Computed values

At the PBEsol level, the 8-formula-unit BaTiO3 perovskite supercell with 1 Bi substituted for Ba and 1 Sc for Ti (single SQS, zero stress, space group R3m) (remark: not checked against measurements) shows a lowest Γ-point optical phonon frequency (40-atom cell, no LO-TO splitting) of 40 cm^-1 and a highest optical phonon frequency at q = 0 (40-atom cell, no non-analytical correction) of 777 cm^-1.
According to PBEsol, an anatase TiO2/HfO2 (100) superlattice (2 and 1 cation planes in turn, stress-free, space group Imma) (remark: not checked against measurements; functionals give different space groups) has a lowest Γ-point optical phonon frequency (36-atom cell, no LO-TO splitting) of 44 cm^-1 and a highest optical phonon frequency at q = 0 (36-atom cell, no non-analytical correction) of 876 cm^-1.
According to PBEsol, a (001)-oriented rock-salt MgO/ZnO superlattice (period: 2 + 1 cation planes, stress: zero, space group: I4/mmm) (remark: not checked against measurements) has a lowest Γ-point optical phonon frequency (24-atom cell, no LO-TO splitting) of 101 cm^-1 and a highest optical phonon frequency at q = 0 (24-atom cell, no non-analytical correction) of 638 cm^-1.
At the PBEsol level, the 8-formula-unit perovskite BaZrO3 cell containing 2 Ga in place of Zr and 1 vacant O site (lowest-energy supercell configuration found, free of stress, orthorhombic Amm2) (remark: not checked against measurements) shows a lowest Γ-point optical phonon frequency (39-atom cell, no LO-TO splitting) of 45 cm^-1 and a highest optical phonon frequency at q = 0 (39-atom cell, no non-analytical correction) of 808 cm^-1.
According to PBEsol, rock-salt CaO with 4 Ba for Ca in 16 formula units (one quasi-random cell, stress-free, space group P1) (remark: not checked against measurements) has a lowest Γ-point optical phonon frequency (32-atom cell, no LO-TO splitting) of 76 cm^-1 and a highest optical phonon frequency at q = 0 (32-atom cell, no non-analytical correction) of 489 cm^-1.
According to PBEsol, the 8-formula-unit BaTiO3 perovskite supercell with 2 Ca substituted for Ba and 2 Zr for Ti (one SQS supercell relaxed to zero stress, Cm symmetry) (remark: not checked against measurements; its symmetry isn't settled; a negative frequency is imaginary) has a lowest Γ-point optical phonon frequency (40-atom cell, no LO-TO splitting) of -16 cm^-1 and a highest optical phonon frequency at q = 0 (40-atom cell, no non-analytical correction) of 821 cm^-1.